When a surface Y atom (bonded to 3 O and 3 F; 1.3 Å below the surface's top heavy atom) of fluorinated bixbyite Y$_2$O$_3$(111) with a bridging fluorine density of 3.1 × 10¹⁴ cm⁻² is calculated with r2SCAN on r2SCAN+rVV10 geometries, the Bader charge of Y (ground state) is 2.24 e and the Bader charge of Y (with the core hole, counting its charge) is 2.57 e.